Calculated properties

low-density amorphous structure of InGaZnO4 at 4.75 grams per cubic centimetre, O atom (bonded to 1 Ga and 2 Zn; 2.88 Å from the defect) at an O vacancy holding one H (charge +1; as H on metal; the missing O was bonded to 2 In and 1 Ga; nearest metals Ga at 1.7 Å, In at 2.0 Å, In at 2.4 Å, Ga at 3.3 Å and Zn at 3.8 Å)
functional: r2SCAN meta-GGA
remark: not checked against measurements; a learned potential made the glass; without the cell's charged background, about 0.2 eV higher per unit of positive charge; with the core hole its sign may differ
initial-state O 1s binding-energy shift (relative to its element's mean in the defect-free film): 0.15 eV
initial-state O 1s binding-energy shift (relative to the same atom without the defect): 0.32 eV